First-principles data

Calculations on the reaction SiBrI* → SiBr* + I* on Si-terminated C54-TiSi2(111) with optB88-vdW//rev-vdW-DF2 (remark: the same calculation in rev-vdW-DF2 missed its lab check; no saddle, as the path falls straight to the products) yield an E_max(proposed path) − E(adsorbed reactant) of 0.23 eV.